CsRbNa₂Cd₂O₄ (Cm, monoclinic) | r²SCAN | average nearest-neighbor distance for cesium atoms: 2.786 Å | average nearest-neighbor distance for rubidium atoms: 2.802 Å